Computed values

When LiNbO3-type ZnGeO₃ (R3c, No. 161) ((0001) in-plane biaxial strain of +1%) is calculated with PBEsol, the atomic volume is 10 Å3/atom.

When Pd3Hg (Pm-3m) is calculated with PET-OMAD-S (machine-learned potential), the longitudinal acoustic velocity (polycrystalline average) is 3.845 km s⁻¹, the transverse elastic wave velocity in the polycrystal is 1.567 km s⁻¹ and the Debye temperature from elastic constants is 211.1 K.

When a 2D sheet of VHfSe₂Te₂ (same cell size and shape as HfTaSe₂Te₂) is calculated with rVV10, the average DOS within approximately ±0.2 eV of the Fermi level is 0.474 states/eV per atom, the electron spin polarization in an energy window around EF is 65.38 % and the maximum spin magnetic moment on a single atom is 1.363 μB.

When hcp Cd (P63/mmc) is calculated with AM05, the average DOS within approximately ±0.2 eV of the Fermi level is 0.223 states/eV per atom and the mean Fermi velocity ⟨vF⟩ is 13.35 10⁵ m/s.